Ti5NbC2As2 in Amm2, #38; DFT-PBEsol; E_f -0.95 eV per atom